DFT results

Crystal, Space group, Case, Theory, Remark, Result
β-Ga₂O₃, C2/m, "Fe-Al pair (Fe_Ga–Al_Ga), charge 0, spin 5/2, on the Ga site with 6 O at a mean 2.00 Å and the Ga site with 6 O at a mean 2.00 Å, about C1 symmetry, nucleus: O with 1 Ga at 1.84 Å, 1 Al at 1.89 Å and 1 Fe at 1.96 Å, 1.96 Å from the atom with the most spin", HSE, -, oxygen-17 hyperfine interaction tensor eigenvalue closest to zero -8.88 MHz; intermediate-magnitude principal value of the ¹⁷O hyperfine tensor -11.7 MHz; largest-magnitude principal value of the ¹⁷O hyperfine tensor -18.1 MHz; core-polarisation term of the isotropic ¹⁷O HFCC 3.70 MHz
monoclinic HfO₂, P2₁/c, "Ni substituting for Hf (Ni_Hf), defect conc. 1E20/cm3, q = -2, 2 unpaired e⁻, directional avg., excl. free-carrier scattering", PBEsol (partly with r2SCAN force constants) + T-matrix and Boltzmann transport, the same calculation in r2SCAN missed its lab check on dopants that give free carriers; the defect's scattering is probably a little low; leaves out scattering by the defect's spin or reorientation; the host's anharmonic force constants fit less well than usual, phonon thermal conductivity at 300 K with defect-induced force-constant changes but no mass difference 9.80 W/(m K)